Q: What does r2SCAN give for CaCuSn (P-6m2, No. 187)?
A: The 3d orbital population per Cu atom (occupied states) is 9.8, the mean energy of the filled copper 3d states measured from the Fermi level is -2.95 eV, the 5s orbital population per Sn atom (occupied states) is 1.6, the mean energy of the filled tin 5s states measured from the Fermi level is -7.49 eV, the 5p orbital population per Sn atom (occupied states) is 3.8 and the mean energy of the filled tin 5p states measured from the Fermi level is -2.26 eV.

Q: What does r2SCAN give for Pd4Au2Ga (P1, No. 1)?
A: The 4d orbital population per Pd atom (occupied states) is 9.4, the mean energy of the filled palladium 4d states measured from the Fermi level is -2.54 eV, the 5d orbital population per Au atom (occupied states) is 9.7, the mean energy of the filled gold 5d states measured from the Fermi level is -4.21 eV, the 4s orbital population per Ga atom (occupied states) is 1.2 and the mean energy of the filled gallium 4s states measured from the Fermi level is -7.04 eV.

Q: What does r2SCAN give for NdNi2Sb2 (P4/nmm, No. 129)?
A: The 5d orbital population per Nd atom (occupied states) is 2.4, the mean energy of the filled neodymium 5d states measured from the Fermi level is -2.68 eV, the 3d orbital population per Ni atom (occupied states) is 9.0, the mean energy of the filled nickel 3d states measured from the Fermi level is -1.98 eV, the 5s orbital population per Sb atom (occupied states) is 1.6 and the mean energy of the filled antimony 5s states measured from the Fermi level is -10.19 eV.

Task: estimate the r2SCAN result for Sc4AuSbO (Cmcm, No. 63).
Answer: 5p orbital population per Sb atom (occupied states) 4.0, mean energy of the filled antimony 5p states measured from the Fermi level -3.46 eV, 2p orbital population per O atom (occupied states) 4.9 and mean energy of the filled oxygen 2p states measured from the Fermi level -6.76 eV

Task: estimate the r2SCAN result for Ca2Sc2Si2O (I4/mmm, No. 139).
Answer: 3d orbital population per Sc atom (occupied states) 1.7, mean energy of the filled scandium 3d states measured from the Fermi level -3.05 eV, 3p orbital population per Si atom (occupied states) 3.9, mean energy of the filled silicon 3p states measured from the Fermi level -1.87 eV, 2p orbital population per O atom (occupied states) 5.0 and mean energy of the filled oxygen 2p states measured from the Fermi level -6.10 eV

Task: estimate the r2SCAN result for Ru2In2Ga (P4/mbm, No. 127).
Answer: 4s orbital population per Ga atom (occupied states) 1.1, mean energy of the filled gallium 4s states measured from the Fermi level -6.71 eV, 4p orbital population per Ga atom (occupied states) 1.9 and mean energy of the filled gallium 4p states measured from the Fermi level -3.70 eV

Q: What does r2SCAN give for LaNiSi (P21/c, No. 14)?
A: The 3p orbital population per Si atom (occupied states) is 3.0 and the mean energy of the filled silicon 3p states measured from the Fermi level is -2.92 eV.

Task: estimate the r2SCAN result for Y4Ga5Si2 (P2/m, No. 10).
Answer: 3p orbital population per Si atom (occupied states) 2.9 and mean energy of the filled silicon 3p states measured from the Fermi level -3.52 eV

Task: estimate the r²SCAN+rVV10 result for TlInI2 (Amm2, No. 38).
Answer: 6s orbital population per Tl atom (occupied states) 1.9, Tl 6s-band center vs. VBM (occupied states) -4.63 eV, 6p orbital population per Tl atom (occupied states) 1.0, 5s orbital population per In atom (occupied states) 1.8, In 5s-band center vs. VBM (occupied states) -3.03 eV and 5p orbital population per In atom (occupied states) 1.1

Q: What does r2SCAN give for Ca2GaSn (P21/m, No. 11)?
A: The 5p orbital population per Sn atom (occupied states) is 3.6 and the mean energy of the filled tin 5p states measured from the Fermi level is -1.89 eV.

Q: What does r2SCAN give for Pb2CdOsO6 (P21/c)?
A: The 5d orbital population per Os atom (occupied states) is 5.1, the mean energy of the filled osmium 5d states measured from the Fermi level is -5.06 eV, the 2p orbital population per O atom (occupied states) is 4.9 and the mean energy of the filled oxygen 2p states measured from the Fermi level is -3.96 eV.

Task: estimate the r2SCAN result for Li2CeMgSe4 (P2/m, No. 10).
Answer: 5d orbital population per Ce atom (occupied states) 2.2, 4f orbital population per Ce atom (occupied states) 1.0, Ce 4f-band center vs. VBM (occupied states) -0.75 eV, 4p orbital population per Se atom (occupied states) 4.9 and Se 4p-band center vs. VBM (occupied states) -1.60 eV

Q: What does r²SCAN+rVV10 give for K3H2Br (P-3m1, No. 164)?
A: The 3p orbital population per K atom (occupied states) is 6.0, the K 3p-band center vs. VBM (occupied states) is -12.73 eV, the 1s orbital population per H atom (occupied states) is 1.6, the H 1s-band center vs. VBM (occupied states) is -0.15 eV, the 4p orbital population per Br atom (occupied states) is 5.8 and the Br 4p-band center vs. VBM (occupied states) is -1.72 eV.

Q: What does r2SCAN give for AgAu6Zn2 (C2/m, No. 12)?
A: The 4d orbital population per Ag atom (occupied states) is 9.9, the mean energy of the filled silver 4d states measured from the Fermi level is -4.87 eV, the 5d orbital population per Au atom (occupied states) is 9.8, the mean energy of the filled gold 5d states measured from the Fermi level is -4.60 eV, the 3d orbital population per Zn atom (occupied states) is 10 and the mean energy of the filled zinc 3d states measured from the Fermi level is -7.72 eV.

Task: estimate the r2SCAN result for Bi(TeO3)F (P21/m, No. 11).
Answer: 5p orbital population per Te atom (occupied states) 1.9, Te 5p-band center vs. VBM (occupied states) -3.96 eV, 2p orbital population per O atom (occupied states) 5.0, O 2p-band center vs. VBM (occupied states) -2.42 eV, 2p orbital population per F atom (occupied states) 5.6 and F 2p-band center vs. VBM (occupied states) -3.52 eV

Task: estimate the r2SCAN result for La2Pt4Zn5 (Fmmm).
Answer: 3d orbital population per Zn atom (occupied states) 10 and mean energy of the filled zinc 3d states measured from the Fermi level -7.40 eV

Q: What does r2SCAN give for BaCuF5 (Imma, No. 74)?
A: The 5p orbital population per Ba atom (occupied states) is 5.9, the Ba 5p-band center vs. VBM (occupied states) is -9.14 eV, the 3d orbital population per Cu atom (occupied states) is 8.7, the Cu 3d-band center vs. VBM (occupied states) is -3.37 eV, the 2p orbital population per F atom (occupied states) is 5.7 and the F 2p-band center vs. VBM (occupied states) is -1.96 eV.

Task: estimate the r2SCAN result for ZrFeRu2C (P4/mmm, No. 123).
Answer: 4d orbital population per Zr atom (occupied states) 2.8, mean energy of the filled zirconium 4d states measured from the Fermi level -2.90 eV, 3d orbital population per Fe atom (occupied states) 6.7, mean energy of the filled iron 3d states measured from the Fermi level -2.34 eV, 4d orbital population per Ru atom (occupied states) 7.1 and mean energy of the filled ruthenium 4d states measured from the Fermi level -2.87 eV

Q: What does r²SCAN+rVV10 give for Ta2Sb2S7 (Imm2, No. 44)?
A: The 5d orbital population per Ta atom (occupied states) is 3.8, the 5s orbital population per Sb atom (occupied states) is 1.8, the Sb 5s-band center vs. VBM (occupied states) is -9.29 eV, the 5p orbital population per Sb atom (occupied states) is 2.5, the 3p orbital population per S atom (occupied states) is 4.5 and the S 3p-band center vs. VBM (occupied states) is -3.89 eV.

Task: estimate the r²SCAN+rVV10 result for SrLa2InN (P4/mmm, No. 123).
Answer: 5d orbital population per La atom (occupied states) 1.9, mean energy of the filled lanthanum 5d states measured from the Fermi level -1.63 eV, 4f orbital population per La atom (occupied states) 0.2, mean energy of the filled lanthanum 4f states measured from the Fermi level -1.69 eV, 5s orbital population per In atom (occupied states) 1.3 and mean energy of the filled indium 5s states measured from the Fermi level -4.87 eV

Q: What does r2SCAN give for CaMg3Sn2 (C2/m, No. 12)?
A: The 5s orbital population per Sn atom (occupied states) is 1.7, the mean energy of the filled tin 5s states measured from the Fermi level is -7.40 eV, the 5p orbital population per Sn atom (occupied states) is 4.3 and the mean energy of the filled tin 5p states measured from the Fermi level is -2.11 eV.

Task: estimate the r2SCAN result for Y3Zn9Si2 (Immm, No. 71).
Answer: 4d orbital population per Y atom (occupied states) 2.8, mean energy of the filled yttrium 4d states measured from the Fermi level -2.23 eV, 3d orbital population per Zn atom (occupied states) 9.9, mean energy of the filled zinc 3d states measured from the Fermi level -7.63 eV, 3p orbital population per Si atom (occupied states) 3.8 and mean energy of the filled silicon 3p states measured from the Fermi level -3.46 eV

Q: What does r²SCAN+rVV10 give for C15H16N2O4 (P-1, No. 2)?
A: The 2p orbital population per N atom (occupied states) is 3.8 and the N 2p-band center vs. VBM (occupied states) is -5.05 eV.

Q: What does r²SCAN+rVV10 give for CsLiReCl6 (P312, No. 149)?
A: The 5p orbital population per Cs atom (occupied states) is 6.0, the Cs 5p-band center vs. VBM (occupied states) is -7.32 eV, the 5d orbital population per Re atom (occupied states) is 4.9, the Re 5d-band center vs. VBM (occupied states) is -2.97 eV, the 3p orbital population per Cl atom (occupied states) is 5.5 and the Cl 3p-band center vs. VBM (occupied states) is -2.73 eV.

Task: estimate the r²SCAN+U result for BaSr4Fe5O15 (Cmmm, No. 65).
Answer: 5p orbital population per Ba atom (occupied states) 5.9, mean energy of the filled barium 5p states measured from the Fermi level -10.20 eV, 3d orbital population per Fe atom (occupied states) 5.6, mean energy of the filled iron 3d states measured from the Fermi level -6.03 eV, 2p orbital population per O atom (occupied states) 5.1 and mean energy of the filled oxygen 2p states measured from the Fermi level -2.51 eV

Task: estimate the r2SCAN result for Ti2Nb3Sn2 (C2/m, No. 12).
Answer: 3d orbital population per Ti atom (occupied states) 2.9, mean energy of the filled titanium 3d states measured from the Fermi level -1.34 eV, 4d orbital population per Nb atom (occupied states) 4.3, mean energy of the filled niobium 4d states measured from the Fermi level -1.87 eV, 5s orbital population per Sn atom (occupied states) 1.3 and mean energy of the filled tin 5s states measured from the Fermi level -8.21 eV

Task: estimate the r2SCAN result for NaBC4O8 (sodium bis(oxalate)borate) (Cmcm, No. 63).
Answer: 2p orbital population per B atom (occupied states) 1.1, B 2p-band center vs. VBM (occupied states) -7.30 eV, 2p orbital population per C atom (occupied states) 1.9, C 2p-band center vs. VBM (occupied states) -6.49 eV, 2p orbital population per O atom (occupied states) 4.6 and O 2p-band center vs. VBM (occupied states) -3.63 eV

Task: estimate the r²SCAN+U result for K4PbPu3O12 (R-3, No. 148).
Answer: 3p orbital population per K atom (occupied states) 6.0, K 3p-band center vs. VBM (occupied states) -12.36 eV, 6s orbital population per Pb atom (occupied states) 1.7, Pb 6s-band center vs. VBM (occupied states) -5.73 eV, 6p orbital population per Pb atom (occupied states) 0.8 and Pb 6p-band center vs. VBM (occupied states) -3.98 eV

Q: What does r2SCAN give for NiCr2Te4 (Fd-3m)?
A: The 5p orbital population per Te atom (occupied states) is 4.4 and the mean energy of the filled tellurium 5p states measured from the Fermi level is -2.90 eV.

Q: What does r²SCAN+rVV10 give for Cs2SrBrCl3 (Immm)?
A: The 5p orbital population per Cs atom (occupied states) is 6.0, the Cs 5p-band center vs. VBM (occupied states) is -6.21 eV, the 4p orbital population per Br atom (occupied states) is 5.8, the Br 4p-band center vs. VBM (occupied states) is -0.92 eV, the 3p orbital population per Cl atom (occupied states) is 5.8 and the Cl 3p-band center vs. VBM (occupied states) is -0.61 eV.

Task: estimate the r2SCAN result for BaPt2Ga (R-3m, No. 166).
Answer: 5p orbital population per Ba atom (occupied states) 6.0, mean energy of the filled barium 5p states measured from the Fermi level -13.53 eV, 5d orbital population per Pt atom (occupied states) 9.2, mean energy of the filled platinum 5d states measured from the Fermi level -3.07 eV, 4s orbital population per Ga atom (occupied states) 1.3 and mean energy of the filled gallium 4s states measured from the Fermi level -6.92 eV

Task: estimate the r2SCAN result for BaCo2N2 (I4/mcm, No. 140).
Answer: 5p orbital population per Ba atom (occupied states) 6.0, mean energy of the filled barium 5p states measured from the Fermi level -13.59 eV, 3d orbital population per Co atom (occupied states) 7.6, mean energy of the filled cobalt 3d states measured from the Fermi level -2.29 eV, 2p orbital population per N atom (occupied states) 4.3 and mean energy of the filled nitrogen 2p states measured from the Fermi level -5.23 eV